When Pb substituting for Sc in wolframite-type ScTaO4 in P2/c (1 in 4) is calculated with r2SCAN+rVV10, the energy of substitution is 8.16 eV.

When a substitutional Li impurity at the Ge site (LiGe) in inverse Heusler Fe2CoGe (1/8 substitution) is calculated with DFT (PBEsol), the energy of substitution is 1.44 eV.

We ran hybrid DFT (HSE06) on a substitutional Zn impurity at the Al site (ZnAl) (site 1 of 2) in Ga3Al2BAs6 in P1 (1/4 substitution) and found that its energy of substitution is 1.37 eV.

We ran SevenNet-l3i5 (machine-learned potential) on a substitutional Pt impurity at the In site (PtIn) in zinc-blende indium arsenide in F-43m (1/16 substitution) and found that its energy of substitution is 0.68 eV.

When a substitutional Zn impurity at the Sn site (ZnSn) (site 3 of 3) in Mg6Sn5Bi in C2/m (1/10 substitution) is calculated with DFT (LDA) (remark: doubtful: it includes the strain energy of another functional's geometry), the energy of substitution is 0.54 eV.

When a substitutional Te impurity at the Ge site (TeGe) in alpha-quartz germanium dioxide (1/9 substitution) is calculated with hybrid DFT (HSE06) (remark: doubtful: two programs disagree under PBEsol), the energy of substitution is 3.16 eV.

We ran WC on a substitutional P impurity at the As site (PAs) in Sc3AsS2 in C2/m (1/5 substitution) (remark: doubtful: it includes the strain energy of another functional's geometry) and found that its energy of substitution is -0.47 eV.

When a substitutional Bi impurity at the Sn site (BiSn) in Pb5SnS5Se in P3m1 (1/4 substitution) is calculated with DFT (PBEsol) (remark: doubtful), the energy of substitution is 0.32 eV.

When a substitutional Ba impurity at the Sr site (BaSr) in strontium titanate in R-3c (1/8 substitution) is calculated with DFT (r2SCAN) (remark: doubtful), the energy of substitution is 0.34 eV.

When a substitutional As impurity at the Ti site (AsTi) in D019 trititanium aluminide (1/18 substitution) is calculated with BEEF-vdW, the energy of substitution is -0.49 eV.

When a substitutional Y impurity at the Sr site (YSr) in tetragonal SrCuO2 (1/8 substitution) is calculated with hybrid DFT (HSE06), the energy of substitution is -2.99 eV.

When a substitutional Au impurity at the Ag site (AuAg) in silver carbonate in P21/m (1/12 substitution) is calculated with WC (remark: doubtful: it includes the strain energy of another functional's geometry), the energy of substitution is 0.70 eV.